First-principles data

| Compound | System | Method | Result |
|---|---|---|---|
| fourth transition state in the aqueous oxidation of the Ge-Ge bond of GeF3-GeH3 (a cluster model of germanium) by H2O2 | 3 further explicit waters, etchant at 1 mol/L, multistep oxidation; at this point: Ge-O forms, O-O breaks and H transfer | ωB97M-V/SMD//B3LYP-D4 | charge of the central Ge in Knizia's intrinsic atomic orbital scheme 1.07 e; IAO atomic charge on the departing Ge atom 0.84 e; Wiberg bond index of the forming Ge–O bond 0.33 |
| the second transition state in the aqueous cleavage of the Ge-Ge bond of GeH3-GeH3 (a cluster model of germanium) by water | 3 further explicit waters, in pure water, direct path with no adduct; at this point: H transfer | ωB97M-V/SMD//B3LYP-D4 | charge of the central Ge in Knizia's intrinsic atomic orbital scheme 0.82 e; IAO atomic charge on the departing Ge atom -0.23 e |
| second transition state in the aqueous cleavage of the Ge-Ge bond of GeH(SiH3)2-GeH3 (a cluster model of SiGe) by F⁻ | 3 further explicit waters, etchant at 1 mol/L, direct path with no adduct; at this point: H transfer | ωB97M-V/SMD//B3LYP-D4 | charge of the central Ge in Knizia's intrinsic atomic orbital scheme 0.49 e; IAO atomic charge on the departing Ge atom -0.11 e |
| second transition state in the aqueous cleavage of the Ge-Ge bond of Ge(GeH3)(OH)2-GeH3 (a cluster model of germanium) by NH3 | 3 further explicit waters, etchant at 1 mol/L, direct path with no adduct; at this point: H transfer | ωB97M-V/SMD//B3LYP-D4 | charge of the central Ge in Knizia's intrinsic atomic orbital scheme 1.30 e; IAO atomic charge on the departing Ge atom -0.11 e |